DFT results

Cu2WTe4 (P-42m) was studied in r2SCAN+rVV10, where its nearest-neighbour Cu–Te distance equals 2.57 Å and its nearest-neighbour W–Te distance equals 2.57 Å.
A self-trapped hole in Sr2ZnSbP (P21/m) was studied in r2SCAN+rVV10 (remark: no self-trapped carrier was found), where its trapping energy E_trap equals 0.00 eV.
The (0001) surface of Ba3MgRu2O9 (P63/mmc) (ending in half a plane of Mg over 3 O, from the bulk band edges) was studied in HSE06, where its CBM depth below vacuum equals 2.26 eV.
Within r²SCAN, the (010) surface of Ti3GeC (Cmcm) (ending in half a plane of Ge over 2 Ti) is found to have an electron work function of 4.77 eV.